Formula	System	Functional	Remark	Mean length of the stretching bonds [Å]
hydroxylated α-cristobalite SiO2(101) (single silanols, 4.9 OH/nm²)	band of the O-H stretch of hydrogen-bonded OH bonded to Si (one mode per cell) at the reacting site after the step Hf-O-H* + SiH3(NiPr2) → Hf-O-SiH3* + HNiPr2 (earlier: HfCl4 binds at O-H and loses Cl as HCl, then H2O replaces the grafted group's Cl with OH, releasing HCl (three times)), cell covering 1.6 square nanometres	DFT-PBEsol	the product may have lower forms	1.001
β-Si3N4(0001) with surface densities of 6.0 nm⁻² for NH2 and 6.0 nm⁻² for NH	band of the Si-N stretch of NH2 bonded to Si (mixed with the motion of the slab's own bonds; one mode per cell) at the reacting site before the step N-H* + Si(nPr)Cl3 → N-Si(nPr)Cl2* + HCl, cell covering 1.5 square nanometres	DFT-PBEsol	-	1.732
pristine Si(001)(2×1)	band of the symmetric Si-Cl stretch of Cl bonded to Si (one mode per cell) at the reacting site after the step SiH2Cl2(g) → SiHCl2* + H* (at the two atoms of one dimer (bare Si and bare Ge)), cell covering 2.4 square nanometres	rev-vdW-DF2	the product may have lower forms	2.069